Calculated properties

According to the learned potential PET-MAD, at its own relaxed structure and not DFT's, LiLuPtIn (F4̄3m, cubic) has a V (MLIP-relaxed) of 18.20 Å³ per atom, a formation energy of the structure optimised solely with a machine-learnt potential of -0.875 eV per atom and an energy above hull (E_hull) from relaxation with only a machine learning interatomic potential of 17 meV atom⁻¹. According to DFT-r2SCAN, Pa₂RuSi₃ (P6/mmm, hexagonal) has a V/N of 18.7 Å³ per atom. According to r²SCAN+U, Mn2GeRuO6 (R3) has a V/N of 10.4 Å³ per atom. At the DFT-PBEsol level, Fe2Ni6N (Fm-3m) (remark: the magnetic order is undecided) shows a highest magnetic moment on any atom of 3.02 μ_B, a magnetic polarization J of 1.15 T, an absolute spin polarisation at the Fermi level of 88 % and an energy by which FM order is favored over the best competing order of 0.0 meV per magnetic atom. At the r²SCAN+rVV10 level, Na3GdBr6 (P21/c) shows a V/N of 28.9 Å³ per atom. According to DFT-r2SCAN, Ir₂MnAl (I4/mmm, tetragonal) has a magnetic polarization (J = μ_0M) from r2SCAN of 0.86 T, a μ0H_a (r2SCAN, self-consistent) of -7.1 T, a theoretical limit of the maximum energy product (self-consistent r2SCAN) of 0 kJ/m³ and a hardness parameter κ from self-consistent r2SCAN calculations of 0.00. At the DFT-r2SCAN level, gadolinium oxyhydroxide (Pca2₁, orthorhombic) shows a calculated minimum vertical gap between the valence and conduction bands of 4.80 eV. At the DFT-r2SCAN level, LuPdPb (P6₃mc, hexagonal) shows an E_f of -0.71 eV per atom.